Formula; Case; Theory; Mean Bader charge on Ca atoms [e]; Mean Bader charge on Hf atoms [e]; Mean Bader charge on O atoms [e]
Ca-substituted polar orthorhombic HfO₂ with Ca on 6.25% of cation sites and 3.12% of the O sites vacant to compensate it; on a (111) polar-phase template at +2% epitaxial strain, in its own energetically favored orientation, one Hf₃₀Ca₂O₆₂ quasirandom configuration; r2SCAN+rVV10; 1.59; 2.73; -1.37